Computed values

With GGA-PBEsol, we obtain for the band of the Si-H stretch of SiH bonded to three Ru (one mode per cell) at the reacting site before the step Cl* + SiH3* → SiH3Cl (earlier: SiH3Cl dissociates at its bond to Cl) on bare Ru(0001) (1.0 nm² cell) a mean internuclear distance r of the bonds taking part in the stretch of 1.498 angstrom.

With r2SCAN+rVV10, we obtain for the band of the N-N stretch of NH2 bonded to N (one mode per cell) at the reacting site after the step N-MoF5* + N2H4 → N-MoF4(NHNH2)* + HF (earlier: MoF6 binds at N-H and loses F as HF; one surface proton had also moved) on β-Si3N4(0001) with 6.0 NH2 and 6.0 NH per nm² (1.5 nm² cell) (remark: the product may have lower forms) a mean internuclear distance r of the bonds taking part in the stretch of 1.379 angstrom, a Cartesian spring constant between the bonded atoms along the internuclear axis of 26.5 eV/Å² and a relative contribution of the named vibration to the band of 76 %.

Calculations on the band of the Hf-O stretch of OH bonded to Hf (one mode per cell) at the reacting site before the step Hf-O-H* + Zr(NMe2)4 → Hf-O-Zr(NMe2)3* + HNMe2 (earlier: HfCl4 binds at O-H and loses Cl as HCl, then H2O replaces the grafted group's Cl with OH, releasing HCl (three times)) on α-cristobalite SiO2(101) with a single-silanol density of 4.9 nm⁻² (1.6 nm² per periodic cell) with GGA-PBEsol yield a mean internuclear distance r of the bonds taking part in the stretch of 1.915 angstrom.

With r2SCAN+rVV10, we obtain for the band of the symmetric N-C stretch of CH3 bonded to N (one mode per cell) at the reacting site before the step NMe2* → NMe* + CH3* (earlier: NMe2 is adsorbed alone) on Mo(110) (clean) (1.1 nm² per periodic cell) a mean internuclear distance r of the bonds taking part in the stretch of 1.470 angstrom and a Cartesian spring constant between the bonded atoms along the internuclear axis of 17.6 eV/Å².